DFT results

Q: What does r²SCAN give for the (101) surface of La3CrN5 (I4/mcm) (ending in half a plane of N over N and La, from the bulk band edges)?
A: The ionization energy is 3.8 eV.

Q: What does r2SCAN+rVV10 give for the (201) surface of HfGe2F8 (C2/m) (ending in Ge over 2 F and F, from the bulk band edges)?
A: The ionization energy is 7.4 eV.